We ran PBEsol on low cristobalite (silicon dioxide) (+1% axial strain in the [110] direction) and found that its mean transverse strain is 0.077 %.